DFT results

1. Na2ZnSnS4 in I-42m: PET-MAD-S 1.6 (machine-learned potential) volume 24.8 Å^3/atom
2. zirconium nickel germanide Zr4NiGe in I422, Sb substitutional on Ge, 1 in 4: hybrid DFT (HSE06) density of electronic states g(E) within roughly 0.4 eV on either side of the Fermi level 0.840 states/eV per atom
3. niobium telluride Nb3Te4 in P6_3/m, Ca substitutional on Nb, 1 in 12: DFT (PBEsol) density of electronic states g(E) within roughly 0.4 eV on either side of the Fermi level 0.443 states/eV per atom
4. Fe-Al compound Fe3Al5 in P4/mmm, (110) face, 10.4 Å film: DFT (r2SCAN) (remark: doubtful) density of electronic states g(E) within roughly 0.2 eV on either side of the Fermi level 0.317 states/eV per atom, electron spin polarization in an energy window around EF -46.30 %, largest atomic spin magnetic moment 2.259 μ_B
5. hafnium titanium silicide HfTiSi in P-62m, (10-10) face, 18.0 Å film: HISS density of electronic states g(E) within roughly 0.2 eV on either side of the Fermi level 0.467 states/eV per atom
6. As3P5Te6 in Pm: rev-vdW-DF2 density of electronic states g(E) within roughly 0.4 eV on either side of the Fermi level 0.223 states/eV per atom, E_mix (ref. Te3As4 and Te3P4, both R-3m) -0.354 meV/atom
7. Bi2InSb3Te9 in P3m1, neutral Sb interstitial, 45-atom cell, from the pure elements: rVV10 (remark: doubtful: a label or description may not fit the structure that was computed) formation energy 1.15 eV
8. Au-Ag-Zn compound Au2AgZn in P4/mmm: DFT (PBEsol) volume 16.0 Å^3/atom
9. (010) CdCu2Se3SiTe surface in Cm, 4.1 Å film: rev-vdW-DF2 (remark: doubtful: it includes the strain energy of another functional's geometry) specific surface energy 0.47 J/m^2
10. Ca6O7SV in F-43m: DFT (r2SCAN) density of electronic states g(E) within roughly 0.4 eV on either side of the Fermi level 0.274 states/eV per atom, electron spin polarization in an energy window around EF 100 %, largest atomic spin magnetic moment 1.029 μ_B
11. (11-20) BiC2Sc4Zn surface in P-6m2, 8.4 Å film: hybrid DFT (HSE06) (remark: doubtful: it includes the strain energy of another functional's geometry) specific surface energy 1.30 J/m^2
12. barium magnesium aluminum germanide Ba2Mg3AlGe4 in P-4m2, neutral Ba vacancy, 30-atom cell, from the pure elements: DFT (r2SCAN) formation energy 2.83 eV
13. (100) Al5P2Sb3 surface in Imm2, 6.2 Å film: sX-LDA ionization potential (IP) 5.45 eV
14. Ca2ZnCdP2 in P2/m: DFT (r2SCAN) volume 22.8 Å^3/atom
15. zirconium nitride Zr8N7 in C2/m, S substitutional on N (site 4 of 4), 1 in 14: hybrid DFT (HSE06) density of electronic states g(E) within roughly 0.4 eV on either side of the Fermi level 0.305 states/eV per atom
16. ReSSe7W3 in P1, Mo substitutional on W (next to 2 S and 4 Se), 1 in 6: HSE06+D3(BJ) (remark: doubtful: the cells may differ in a second way, such as a distortion that only some of them made, so their differences needn't come from the stated change) substitutional energy -0.50 eV
17. AlGaNP in Pmn2_1: hybrid DFT (HSE06) formation enthalpy -0.50 eV/atom
18. V2MoO6 in P42/mnm, (001) surface, 4.1 Å film: hybrid DFT (HSE06) density of electronic states g(E) within roughly 0.2 eV on either side of the Fermi level 0.291 states/eV per atom
19. ferroelectric LiTaO3 in R3c, Na substituting for Li, 1 in 8: DFT (PBEsol) substitutional energy 0.73 eV
20. magnesium yttrium copper germanide Mg2YCu2Ge2 in R-3m, (11-20) face, 10.5 Å film: DFT-LDA (remark: doubtful: it includes the strain energy of another functional's geometry) specific surface energy 1.32 J/m^2
21. hafnium copper arsenide Hf6CuAs2 in P-62m: DFT (PBEsol) density of electronic states g(E) within roughly 0.2 eV on either side of the Fermi level 0.721 states/eV per atom, G_Hill 77.17 GPa, polycrystalline Young's modulus (Hill) 196.3 GPa, C11 244.4 GPa, C12 90.21 GPa, C13 107.1 GPa
22. Zr2CoNiBi2 in P-4m2: vdW-DF3-opt2 density of electronic states g(E) within roughly 0.4 eV on either side of the Fermi level 0.518 states/eV per atom
23. (010) Bi2O2Sr2Te3 surface in C2/m, 8.5 Å film: hybrid DFT (HSE06) electron affinity (EA) 3.09 eV
24. CMoNZr in P3, neutral Mo vacancy (6-fold site), 36-atom cell, from the pure elements: DFT (PBEsol) formation energy 2.63 eV